DFT results

Q: What does r2SCAN give for tetragonal lanthanum oxide chloride(100) in No. 129 (12.4 Å thick film)?
A: The ionization potential is 5.88 eV.

Q: What does rev-vdW-DF2 give for chalcopyrite lithium indium ditelluride(110) in No. 122 (6.9 Å thick film) (remark: doubtful: it includes the strain energy of another functional's geometry)?
A: The surface energy is 0.40 J/m².